Calculated properties

ErLa2O4Cl (P4/mmm) | HSE06 (remark: not the ground state) | magnetic moment: 0.38 μB per atom
RaSrCaFeS6 (F-43m) | r²SCAN+rVV10 | magnetic moment: 0.35 μB per atom